Calculated properties

HISS + transition-state theory with a kT/h prefactor gives an O vacancy near the interface of amorphous La2O3 on amorphous HfO2 (1.2 Å into the amorphous La2O3 from interface 1, total charge +1, reaction: H in the O vacancy → the vacancy + H on a nearby anion) (remark: one path at one site in one model; an end point may not be fully relaxed; may include a change elsewhere in the stack; the path dips below its start; not checked against measurements) a log10(k_forward [s⁻¹]), ZPE included, at 125 °C of -21.7 and a log10(k_forward [s⁻¹]), ZPE included, at 400 °C of -7.3.

HSE06 + transition-state theory with a kT/h prefactor predicts that a Si dangling bond (backed by three Si) near the interface of HfO2 on Si(001) (0.7 Å into the Si from interface 2, the lower (001) face of Si against HfO2, total charge 0, reaction: Si-H + H′2 → Si-H′ + HH′) (remark: one path at one site in one model; this method missed its lab check) has a log10(k_forward [s⁻¹]), ZPE included, at 125 °C of -8.8, a log10(k_forward [s⁻¹]), ZPE included, at 400 °C of 0.3, a base-10 logarithm of the reverse rate constant (s⁻¹) including zero-point energy at 125 °C of -3.7 and a base-10 logarithm of the reverse rate constant (s⁻¹) including zero-point energy at 400 °C of 3.3.

RPBE + transition-state theory with a kT/h prefactor gives a near-interface Ge dangling bond with three O back-bonds at GeO2/Ge(001) (3.7 Å into the amorphous GeO2 from interface 2, total charge 0, reaction: Ge• + HF → Ge-F + H) (remark: one path at one site in one model; not checked against measurements) a log10(k_forward [s⁻¹]), ZPE included, at 125 °C of -8.6, a log10(k_forward [s⁻¹]), ZPE included, at 400 °C of 0.4, a base-10 logarithm of the reverse rate constant (s⁻¹) including zero-point energy at 125 °C of 6.7 and a base-10 logarithm of the reverse rate constant (s⁻¹) including zero-point energy at 400 °C of 9.5.

HISS + transition-state theory with a kT/h prefactor gives a near-interface Ga dangling bond backed by three As, Al2O3 on In0.5Ga0.5As(110) (1.2 Å into the In0.5Ga0.5As from interface 1, the upper (110) face of In0.5Ga0.5As against Al2O3, total charge +1, reaction: Ga-H + H on an anion → bare Ga + H2) (remark: one path at one site in one model; an end point may not be fully relaxed; not checked against measurements) a log10(k_forward [s⁻¹]), ZPE included, at 125 °C of -3.9 and a log10(k_forward [s⁻¹]), ZPE included, at 400 °C of 3.2.

HISS + transition-state theory with a kT/h prefactor predicts that a regular Si–Si linkage near the (001) Si/SiO2 interface (model #2) (1.9 Å into the Si from interface 1, total charge 0, reaction: Si-Si + HCl → Si-Cl + H-Si) (remark: one path at one site in one model; not checked against measurements) has a log10(k_forward [s⁻¹]), ZPE included, at 125 °C of 0.7, a log10(k_forward [s⁻¹]), ZPE included, at 400 °C of 5.9, a base-10 logarithm of the reverse rate constant (s⁻¹) including zero-point energy at 125 °C of -7.5 and a base-10 logarithm of the reverse rate constant (s⁻¹) including zero-point energy at 400 °C of 1.1.

HISS + transition-state theory with a kT/h prefactor gives a regular Hf-O bond near the interface of orthorhombic HfO2(100) on amorphous SiO2 (0.6 Å into the orthorhombic HfO2 from interface 1, total charge 0, reaction: Hf-O + H2O → Hf-OH + H-O) (remark: one path at one site in one model; a route with other bond changes is lower; not checked against measurements) a log10(k_forward [s⁻¹]), ZPE included, at 125 °C of 1.1, a log10(k_forward [s⁻¹]), ZPE included, at 400 °C of 6.2, a base-10 logarithm of the reverse rate constant (s⁻¹) including zero-point energy at 125 °C of 1.7 and a base-10 logarithm of the reverse rate constant (s⁻¹) including zero-point energy at 400 °C of 6.5.

r2SCAN+rVV10 + transition-state theory with a kT/h prefactor predicts that a Si dangling bond (backed by three Si, a centre of the Pb family) near the interface of SiO2/Si0.75Ge0.25(110) interface with the Si0.75Ge0.25 strained to Si (0.9 Å into the Si0.75Ge0.25 from interface 1, total charge 0, reaction: Si-H + H2O → Si-OH + H2) (remark: one path at one site in one model; not checked against measurements) has a log10(k_forward [s⁻¹]), ZPE included, at 125 °C of -4.5, a log10(k_forward [s⁻¹]), ZPE included, at 400 °C of 2.9, a base-10 logarithm of the reverse rate constant (s⁻¹) including zero-point energy at 125 °C of -11.1 and a base-10 logarithm of the reverse rate constant (s⁻¹) including zero-point energy at 400 °C of -1.1.

RPBE + transition-state theory with a kT/h prefactor gives an O vacancy near the interface of HfO2/SiO2 on Si0.5Ge0.5(001) strained to Si (0.3 Å into the Si0.5Ge0.5 from interface 1, the upper (001) face of Si0.5Ge0.5 against SiO2, total charge 0, reaction: Si-Si + H2O → Si-OH + H-Si) (remark: one path at one site in one model; not checked against measurements) a log10(k_forward [s⁻¹]), ZPE included, at 125 °C of -23.8, a log10(k_forward [s⁻¹]), ZPE included, at 400 °C of -8.6, a base-10 logarithm of the reverse rate constant (s⁻¹) including zero-point energy at 125 °C of -3.9 and a base-10 logarithm of the reverse rate constant (s⁻¹) including zero-point energy at 400 °C of 3.2.

HSE06 + transition-state theory with a kT/h prefactor gives oxygen vacancy near the a-Hf0.5Zr0.5O2/a-SiO2 interface (0.8 Å into the amorphous SiO2 from interface 1, total charge +1, reaction: H in the O vacancy → the vacancy + H on a nearby anion) (remark: one path at one site in one model; not checked against measurements) a log10(k_forward [s⁻¹]), ZPE included, at 125 °C of 0.3, a log10(k_forward [s⁻¹]), ZPE included, at 400 °C of 5.7, a base-10 logarithm of the reverse rate constant (s⁻¹) including zero-point energy at 125 °C of -7.8 and a base-10 logarithm of the reverse rate constant (s⁻¹) including zero-point energy at 400 °C of 0.9.

HSE06 + transition-state theory with a kT/h prefactor predicts that near-interface Ge dangling bond (back bonds: 2 Ge, 1 O) in SiO2 on Ge(001) (0.6 Å into the Ge from interface 1, total charge +1, reaction: Ge-H → bare Ge + H in a nearby bond) (remark: one path at one site in one model; a carrier stays in the bands, so the reacting atoms have another charge; not checked against measurements) has a log10(k_forward [s⁻¹]), ZPE included, at 125 °C of -10.0, a log10(k_forward [s⁻¹]), ZPE included, at 400 °C of -0.4, a base-10 logarithm of the reverse rate constant (s⁻¹) including zero-point energy at 125 °C of 6.1 and a base-10 logarithm of the reverse rate constant (s⁻¹) including zero-point energy at 400 °C of 9.1.

HISS + transition-state theory with a kT/h prefactor gives an O vacancy in the interfacial region between Al2O3 and the In-terminated InP(001) substrate (2.5 Å into the amorphous Al2O3 from interface 1, the upper cation-terminated (001) face of InP against Al2O3, total charge +1, reaction: H in the O vacancy → the vacancy + H on a nearby anion) (remark: one path at one site in one model; not checked against measurements) a log10(k_forward [s⁻¹]), ZPE included, at 125 °C of -8.8, a log10(k_forward [s⁻¹]), ZPE included, at 400 °C of 0.3, a base-10 logarithm of the reverse rate constant (s⁻¹) including zero-point energy at 125 °C of 9.5 and a base-10 logarithm of the reverse rate constant (s⁻¹) including zero-point energy at 400 °C of 11.1.

HISS + transition-state theory with a kT/h prefactor gives a regular Hf-O bond near the interface of HfO2 on GaN(0001) (1.4 Å into the amorphous HfO2 from interface 1, the Ga face, (0001), of GaN against HfO2, total charge 0, reaction: among the atoms of Hf-O + H2, a step that breaks H-H and forms O-H, Hf-H and Hf-H) (remark: one path at one site in one model; a more direct path may be much lower; not checked against measurements) a log10(k_forward [s⁻¹]), ZPE included, at 125 °C of 1.1, a log10(k_forward [s⁻¹]), ZPE included, at 400 °C of 6.1, a base-10 logarithm of the reverse rate constant (s⁻¹) including zero-point energy at 125 °C of 0.6 and a base-10 logarithm of the reverse rate constant (s⁻¹) including zero-point energy at 400 °C of 5.8.